Simulation summary

We ran evGW0@r²SCAN on InAlPAs (space group Pmm2) (uniaxially strained by -0.75% along [001]) and found that its calculated electronic band gap is 1.75 eV. We ran PBEsol on Cs2TiBr5I (space group I4mm) (-0.5% (110) biaxial strain) (remark: without LO-TO splitting) and found that its highest-frequency Γ mode without LO–TO splitting is 253 1/cm.